DFT results

When the band of the antisymmetric C-H stretch of CH3 bonded to Al (4 modes per cell) at the reacting site before the step O-H* + O-AlMe2* → (O)2AlMe* + CH4 (earlier: AlMe3 monomer binds at O-H and loses Me as CH4) on amorphous InGaZnO4 with 6.9 OH per nm² (1.2 nm² cell) is calculated with rev-vdW-DF2 (remark: such values missed their lab check in r2SCAN+rVV10; one small patch, and a learned potential made the glass), the harmonic freq. (intensity-weighted avg.) is 2976 1/cm.
When perovskite CaTiO₃ with 1 Ca replaced by Ba and 1 Ti by Hf in a supercell of 8 formula units (one quasi-random cell, stress-free, space group P1) is calculated with HSE06 on r2SCAN+rVV10 geometries (remark: not checked against measurements), the computed VBM–CBM gap is 4.0 eV.
When a suspended 1.3 nm diameter [001]-oriented nanowire of orthorhombic hafnium disilicide (HfSi₂) (space group Cmcm) (30 atoms per repeat, as Hf10Si20, 300 K, current along the wire) is calculated with RPBE on rescaled r2SCAN geometries (remark: not checked against measurements), the ballistic Landauer conductance is 6.13 G₀, the ballistic electrical conductance divided by cross-section area is 0.349 ×10¹⁵ S/m², the specific ballistic conductance (G/A) divided by its bulk value is 0.814 and the conductivity relative to bulk at the same constant relaxation time is 0.441.
When a shorted capacitor of polar (Pca21) HfO2 (001) between W(110) electrodes (8 cation planes thick, bcc W strained to fit the film, abrupt single-domain model, polarization counted from cubic fluorite, with 1/2 O added for each outermost cation at its top interface, polarized away from the top interface, planes counted from the interface that the polarization points away from) is calculated with r2SCAN+rVV10 (remark: not checked against measurements), the out-of-plane polar cation–anion displacement δz in cation plane 7 is 0.31 Å.